Sc2GaVO6 in R3 / r2SCAN+U / elastic constant (C15): 30.1 GPa
Nd3TaO7 in C2221 / DFT (r2SCAN) / elastic constant (C44): 103 GPa / elastic constant (C55): 80.3 GPa / elastic constant (C66): 72.7 GPa
La4Ni2InGe4 in C2/m / DFT (r2SCAN) / elastic constant (C44): 51.8 GPa / elastic constant (C55): 27.8 GPa / elastic constant (C66): 55.8 GPa / elastic constant (C15): -12.9 GPa / elastic constant (C25): 7.5 GPa / elastic constant (C35): 5.0 GPa
AuSn4P2 (gold tin phosphide) in C2/m, no. 12 / r2SCAN+rVV10 / elastic constant (C46): 6.2 GPa
Ca3La2Ir3O14 in C2/m / DFT (r2SCAN) / elastic constant (C46): 8.2 GPa
intermetallic NiZn5 in P-62m, no. 189 / DFT (r2SCAN) / elastic constant (C11): 162 GPa / elastic constant (C12): 94.3 GPa / elastic constant (C13): 88.1 GPa / elastic constant (C33): 218 GPa / elastic constant (C44): 61.5 GPa
Cu2MnSe4 (copper manganese selenide) in Imma, no. 74 / DFT (r2SCAN) / elastic constant (C44): 26.5 GPa / elastic constant (C55): 27.4 GPa / elastic constant (C66): 18.3 GPa
MnPtSe4 (manganese platinum selenide) in C2/m, no. 12 / r2SCAN+rVV10 / elastic constant (C44): 29.6 GPa / elastic constant (C55): 17.8 GPa / elastic constant (C66): 31.6 GPa / elastic constant (C15): -13.0 GPa / elastic constant (C25): -10.4 GPa / elastic constant (C35): -27.1 GPa
Sc8O3N5 in R-3m, no. 166 / DFT (r2SCAN) / elastic constant (C11): 412 GPa / elastic constant (C12): 102 GPa / elastic constant (C13): 104 GPa / elastic constant (C33): 399 GPa / elastic constant (C44): 153 GPa / elastic constant (C14): -2.4 GPa
Rb2Pb4O7 (rubidium lead oxide) in P-1, no. 2 / DFT (r2SCAN) / elastic constant (C24): 0.3 GPa / elastic constant (C25): -0.2 GPa / elastic constant (C26): -0.1 GPa / elastic constant (C34): 0.9 GPa / elastic constant (C35): 0.6 GPa / elastic constant (C36): 0.3 GPa
intermetallic La14InSn in P4/mmm, no. 123 / DFT (r2SCAN) / elastic constant (C11): 59.7 GPa / elastic constant (C12): 4.0 GPa / elastic constant (C13): 21.1 GPa / elastic constant (C33): 52.9 GPa / elastic constant (C44): 27.0 GPa / elastic constant (C66): 11.9 GPa
NaYb(BH4)4 in C2/c, no. 15 / DFT (r2SCAN) / elastic constant (C44): 4.5 GPa / elastic constant (C55): 4.9 GPa / elastic constant (C66): 1.6 GPa / elastic constant (C15): -0.1 GPa / elastic constant (C25): 0.7 GPa / elastic constant (C35): -1.0 GPa
PdZr2Te4 (palladium zirconium telluride) in C2/m, no. 12 / r2SCAN+rVV10 / elastic constant (C44): 38.9 GPa / elastic constant (C55): 34.6 GPa / elastic constant (C66): 25.6 GPa / elastic constant (C15): -3.8 GPa / elastic constant (C25): 7.5 GPa / elastic constant (C35): 2.8 GPa
intermetallic Ti5Ru4In in P4/mmm, no. 123 / DFT (r2SCAN) / elastic constant (C11): 381 GPa / elastic constant (C12): 85.0 GPa / elastic constant (C13): 132 GPa / elastic constant (C33): 205 GPa / elastic constant (C44): 93.7 GPa / elastic constant (C66): 89.7 GPa
La2Au5Al5 in Pmmm / DFT (r2SCAN) / elastic constant (C44): 46.3 GPa / elastic constant (C55): 55.4 GPa / elastic constant (C66): 54.4 GPa
YSc2Sn in Cmcm / DFT (r2SCAN) / elastic constant (C11): 101 GPa / elastic constant (C12): 36.0 GPa / elastic constant (C13): 50.3 GPa / elastic constant (C22): 136 GPa / elastic constant (C23): 43.0 GPa / elastic constant (C33): 93.3 GPa
Ca2GeSi2 in C2/m, no. 12 / DFT (r2SCAN) / elastic constant (C11): 77.7 GPa / elastic constant (C12): 39.0 GPa / elastic constant (C13): 31.5 GPa / elastic constant (C22): 82.6 GPa / elastic constant (C23): 35.7 GPa / elastic constant (C33): 108 GPa
CaV(CO3)2 in R-3, no. 148 / r2SCAN+U / elastic constant (C15): -7.7 GPa
intermetallic Y3CoGa5 in P-62m, no. 189 / DFT (r2SCAN) / elastic constant (C11): 154 GPa / elastic constant (C12): 45.8 GPa / elastic constant (C13): 61.6 GPa / elastic constant (C33): 168 GPa / elastic constant (C44): 83.5 GPa
Nb4CuP (niobium copper phosphide) in P4/mcc, no. 124 / DFT (r2SCAN) / elastic constant (C11): 311 GPa / elastic constant (C12): 143 GPa / elastic constant (C13): 147 GPa / elastic constant (C33): 288 GPa / elastic constant (C44): 100 GPa / elastic constant (C66): 105 GPa
C32H30Cu2N6O6 in P-1 / r2SCAN+rVV10 / elastic constant (C45): 2.0 GPa / elastic constant (C46): 4.1 GPa / elastic constant (C56): 1.6 GPa
TaMoO5 (tantalum molybdenum oxide) in C2/c, no. 15 / r2SCAN+U / elastic constant (C46): 14.1 GPa
intermetallic CuAgAu6 in P4/mmm, no. 123 / DFT (r2SCAN) / elastic constant (C11): 164 GPa / elastic constant (C12): 135 GPa / elastic constant (C13): 140 GPa / elastic constant (C33): 167 GPa / elastic constant (C44): 36.7 GPa / elastic constant (C66): 27.2 GPa
intermetallic ScRhAl5 in P4/mmm, no. 123 / DFT (r2SCAN) / elastic constant (C11): 220 GPa / elastic constant (C12): 38.4 GPa / elastic constant (C13): 66.2 GPa / elastic constant (C33): 208 GPa / elastic constant (C44): 78.3 GPa / elastic constant (C66): 54.0 GPa
CaFe2Ti2(PO4)6 in R3 / r2SCAN+U / elastic constant (C11): 111 GPa / elastic constant (C12): 1.4 GPa / elastic constant (C13): 50.7 GPa / elastic constant (C33): 159 GPa / elastic constant (C44): 60.0 GPa / elastic constant (C14): -7.5 GPa
TaMnSi (tantalum manganese silicide) in Pnma, no. 62 / DFT (r2SCAN) / elastic constant (C44): 159 GPa / elastic constant (C55): 128 GPa / elastic constant (C66): 193 GPa
Ni7Ge4 in Imm2 / DFT (r2SCAN) / elastic constant (C11): 293 GPa / elastic constant (C12): 102 GPa / elastic constant (C13): 177 GPa / elastic constant (C22): 279 GPa / elastic constant (C23): 101 GPa / elastic constant (C33): 295 GPa
W3MnB4 (tungsten manganese boride) in Pmm2, no. 25 / DFT (r2SCAN) / elastic constant (C11): 584 GPa / elastic constant (C12): 184 GPa / elastic constant (C13): 200 GPa / elastic constant (C22): 532 GPa / elastic constant (C23): 210 GPa / elastic constant (C33): 558 GPa
MnUSe3 (manganese uranium selenide) in Cmcm, no. 63 / DFT (r2SCAN) / elastic constant (C11): 139 GPa / elastic constant (C12): 42.1 GPa / elastic constant (C13): 53.5 GPa / elastic constant (C22): 90.6 GPa / elastic constant (C23): 53.8 GPa / elastic constant (C33): 129 GPa
C5H8N4O4 in Cc, no. 9 / r2SCAN+rVV10 / elastic constant (C46): -4.1 GPa
intermetallic Sc2RhIrGa4 in Amm2, no. 38 / DFT (r2SCAN) / elastic constant (C44): 10.5 GPa / elastic constant (C55): 60.1 GPa / elastic constant (C66): 76.4 GPa
Ba2PdSi3 in Fmmm / DFT (r2SCAN) / elastic constant (C11): 127 GPa / elastic constant (C12): 32.9 GPa / elastic constant (C13): 42.3 GPa / elastic constant (C22): 97.3 GPa / elastic constant (C23): 32.2 GPa / elastic constant (C33): 128 GPa